bare W(110), reaction Ta(NMe2)5 → Ta(NMe2)4* + NMe2* (Ta(NMe2)5 = pentakis(dimethylamido)tantalum) at a full inhibitor layer of butanethiol (bound by BuSH → C4H9* + S* + ½ H2; 2.7 per nm²), 1.48 nm² cell | rev-vdW-DF2//r2SCAN+rVV10 (remark: not checked against measurements; an unconfirmed saddle; the inhibitors move aside, over an unknown barrier) | transition-state energy (relative to the separated reactants): 1.24 eV | activation barrier (from the adsorbed state): 2.06 eV | shift of the transition-state energy by the inhibitor (inhibited less uninhibited surface, each at its best site): 3.28 eV
methylated amorphous SiO$_2$ with 2.8 Si-CH$_3$/nm² and 1.4 OH/nm² (model of SiOCH), reaction O-[C3H9Si]* + SiH2(NEt2)2 → O-SiH2(NEt2)* + [C3H9Si]NEt2 (SiH2(NEt2)2 = bis(diethylamino)silane) at a full inhibitor layer of (dimethylamino)trimethylsilane (bound by SiMe3(NMe2) + H* → SiC3H9* + C2H7N; 0.7 per nm²), 1.45 nm² cell | optB88-vdW//r2SCAN+rVV10 (remark: not checked against measurements; an unconfirmed saddle; one patch of a glass that a learned potential made; the slab may have a lower form) | transition-state energy (relative to the separated reactants): 0.82 eV | activation barrier (from the adsorbed state): 1.89 eV
clean Ru(0001), reaction Ru(tmm)(CO)3 → Ru(tmm)(CO)2* + CO* (Ru(tmm)(CO)3 = tricarbonyl(trimethylenemethane)ruthenium) at a full inhibitor layer of benzaldehyde (bound by benzaldehyde → C7H5O* + ½ H2; 2.5 per nm²), less one molecule per cell,, 1.57 nm² cell | optB88-vdW//r2SCAN+rVV10 (remark: not checked against measurements; the inhibitors move aside, over an unknown barrier; the top may be a constrained point on the way into the layer) | transition-state energy (relative to the separated reactants): -0.35 eV | shift of the transition-state energy by the inhibitor (inhibited less uninhibited surface, each at its best site): 2.80 eV
amorphous Al2O3 with 7.2 OH per nm², reaction O-[C3H9Si]* + AlMe2(OiPr) → O-AlMe(OiPr)* + [C3H9Si]Me (AlMe2(OiPr) = isopropoxodimethylaluminium) at a full inhibitor layer of (dimethylamino)trimethylsilane (bound by SiMe3(NMe2) + H* → SiC3H9* + C2H7N; 2.7 per nm²), 1.11 nm² cell | ωB97M-V//r2SCAN+rVV10 (remark: not checked against measurements; one patch of a glass that a learned potential made; the slab has a lower form) | transition-state energy (relative to the separated reactants): 0.07 eV | activation barrier (from the adsorbed state): 1.51 eV | reaction energy (from the separated reactants to the adsorbed products): -0.77 eV | reaction energy (from the separated reactants to the separated products): -0.42 eV
amorphous Si$_3$N$_4$, surface groups: 4.3 NH$_2$/nm² + 4.3 NH/nm², reaction N-H* + Hf(OtBu)4 → N-Hf(OtBu)3* + tBuOH (Hf(OtBu)4 = tetrakis(tert-butoxo)hafnium) at a full inhibitor layer of butanal (bound by butanal → C4H8O*; 0.9 per nm²), 1.16 nm² cell | optB88-vdW//r2SCAN+rVV10 (remark: not checked against measurements; an unconfirmed saddle; its edge-sharing tetrahedra may be unusually reactive; one patch of a glass that a learned potential made; the slab has a lower form) | transition-state energy (relative to the separated reactants): -1.10 eV | shift of the transition-state energy by the inhibitor (inhibited less uninhibited surface, each at its best site): 0.01 eV
amorphous HfO2 with 6.7 OH per nm², reaction [C2H3O2]* + HfCl4 → Cl* + [C2H3O2]HfCl3* at a full inhibitor layer of acetic acid (bound by AcOH + OH* → C2H3O2* + H2O; 6.7 per nm²), less one molecule per cell,, 1.19 nm² cell | r2SCAN+rVV10 (remark: not checked against measurements; an unconfirmed saddle; one patch of a glass that a learned potential made) | transition-state energy (relative to the separated reactants): -0.25 eV | activation barrier (from the adsorbed state): 1.40 eV
bare TiN(100), reaction Ru(EtCp)2 → C14H17Ru* + H* (by C-H scission, on the surface's metal atoms; Ru(EtCp)2 = bis(ethylcyclopentadienyl)ruthenium) at a full inhibitor layer of butanal (bound by butanal → C4H7O* + ½ H2; 5.6 per nm²), 1.78 nm² cell | optB88-vdW//r2SCAN+rVV10 (remark: not checked against measurements; a higher saddle may lie on the way; an unconfirmed saddle) | transition-state energy (relative to the separated reactants): 2.30 eV | activation barrier (from the adsorbed state): 3.36 eV | shift of the transition-state energy by the inhibitor (inhibited less uninhibited surface, each at its best site): 2.09 eV
clean Cu(111), reaction RuO4 → RuO3* + O* at a full inhibitor layer of pyridine (bound by pyridine → C5H4N* + ½ H2; 4.7 per nm²), less one molecule per cell,, 1.48 nm² cell | optB88-vdW//r2SCAN+rVV10 (remark: not checked against measurements) | transition-state energy (relative to the separated reactants): -2.39 eV | activation barrier (from the adsorbed state): 0.52 eV | shift of the transition-state energy by the inhibitor (inhibited less uninhibited surface, each at its best site): -0.49 eV | reaction energy (from the separated reactants to the adsorbed products): -2.55 eV
non-crystalline SiC hydrogenated to 42 at.% H (cell formula Si$_{40}$C$_{44}$H$_{60}$), reaction Si-CH3 + NH3 → Si-NH2 + CH4 of one molecule with one Si-CH3 bond, at one 1.89 Å bond picked as typical, with the attacked Si bonded to 4 C, and the leaving C to 3 H and 1 Si at angles of 104°, 109° and 122° to the bond | r2SCAN on r2SCAN+rVV10 geometries (remark: barely checked against measurements; the glass is a bond-switching model; probably about 0.2 eV too low, to judge by coupled cluster on molecules) | transition-state energy (relative to the free gas and the empty glass): 2.64 eV | activation barrier (from the molecule's lowest state beside the bond): 2.77 eV